Computed values

| Compound | Space group | Case | Theory | Remark | Defect formation energy [eV] |
|---|---|---|---|---|---|
| ZrNb$_{5}$N$_{6}$ | P$\bar{6}$m2 | neutral Nb monovacancy (site 3 of 3), 48-atom cell, from the pure elements | r2SCAN | - | 2.58 |
| WMo$_{2}$VSe$_{8}$ | Pmm2 | neutral H interstitial, 24-atom cell, from the pure elements | r2SCAN+rVV10 | - | -0.17 |
| BaPdGe$_{2}$ | R$\bar{3}$m | neutral Ge monovacancy, 52-atom cell, from the pure elements | PBEsol | - | 1.45 |
| Hf$_{3}$SnO$_{8}$ | C2/m | neutral Hf monovacancy (site 1 of 2), 36-atom cell, from the pure elements | SevenNet-0 (machine-learned potential) | - | 16.86 |
| Pd13In3 | Amm2 | neutral Pd vacancy (site 5 of 7), 32-atom cell, Pd-rich | vdW-DF-cx | doubtful: it includes the strain energy of another functional's geometry | 1.58 |
| Cs$_{2}$PaF$_{7}$ | C2/c | neutral Li interstitial, 40-atom cell, from the pure elements | PBEsol | - | -0.86 |
| Mg$_{2}$ZrPt$_{3}$ | P4/mmm | neutral Pt monovacancy (next to 8 Mg and 4 Pt), 24-atom cell, from the pure elements | MS-B86bl | doubtful: it includes the strain energy of another functional's geometry | 1.70 |
| Cs$_{2}$SeS$_{2}$ | Cmc2$_{1}$ | neutral Se monovacancy, 40-atom cell, from the pure elements | r2SCAN+rVV10 | - | 0.99 |
| La4Pt3Au | Pm-3m | neutral Au-on-La antisite (next to 2 Au and 4 Pt), 32-atom cell, from the pure elements | PBEsol | doubtful | 2.39 |
| Sr2MgPd4Si3 | P-4m2 | neutral Si-on-Pd antisite (site 1 of 3), 40-atom cell, from the pure elements | r2SCAN | - | 0.93 |
| Ti$_{2}$Ir$_{2}$CoCuAl$_{2}$ | P$\bar{4}$m2 | neutral Ir monovacancy (site 2 of 2), 32-atom cell, from the pure elements | PET-OMat-S (machine-learned potential) | - | 2.74 |
| ordered AlAs$_{0.8}$Sb$_{0.2}$ | Cm | neutral Sb monovacancy, 50-atom cell, from the pure elements | PET-OMat-S (machine-learned potential) | - | 2.60 |
| Ca$_{2}$IrRh$_{3}$ | R$\bar{3}$m | neutral Ir monovacancy, 24-atom cell, from the pure elements | optB88-vdW | doubtful: it includes the strain energy of another functional's geometry | 1.48 |
| CsRbHgSn | Amm2 | neutral Cs antisite on the Rb site, 32-atom cell, from the pure elements | r2SCAN | - | -0.09 |
| HfRhP | P31m | neutral Rh antisite on the P site (next to 3 Hf and 6 Rh), 27-atom cell, from the pure elements | PET-MAD-S 1.6 (machine-learned potential) | - | 1.68 |
| ScInAlN$_{3}$ | P3m1 | neutral N self-interstitial, 48-atom cell, from the pure elements | r2SCAN | - | 2.72 |
| HfTiV$_{2}$Se$_{8}$ | - | neutral Se monovacancy (next to 2 Hf and 1 V) in a sheet, 36-atom cell, from the pure elements | PBEsol | doubtful | 1.85 |
| YLuF$_{6}$ | Fm$\bar{3}$m | neutral Y self-interstitial, 32-atom cell, from the pure elements | PBEsol | - | 3.00 |
| In4Ga3Sb7 | R3 | neutral Sb interstitial, 28-atom cell, from the pure elements | PBEsol | doubtful | 2.48 |
| Sn$_{4}$Si$_{3}$Ge$_{5}$ | P3m1 | neutral Si antisite on the Sn site (site 4 of 4), 36-atom cell, from the pure elements | PET-OMat-S (machine-learned potential) | - | -0.03 |
| Ti3W5 | C2/m | neutral W vacancy (next to 2 Ti and 12 W), 24-atom cell, Ti-rich | PET-OMat-S (machine-learned potential) | - | 4.15 |
| Ti5FeN6 | C2/m | neutral Fe-on-Ti antisite (site 3 of 3), 36-atom cell, from the pure elements | r2SCAN+rVV10 | not the ground state | 3.93 |
| CdZn3S3Se | Pma2 | neutral Zn vacancy (next to 3 S and 1 Se), 32-atom cell, from the pure elements | SevenNet-0 (machine-learned potential) | - | 2.82 |
| HgZnSTe | I212121 | neutral Hg vacancy, 32-atom cell, from the pure elements | PBEsol | - | 1.39 |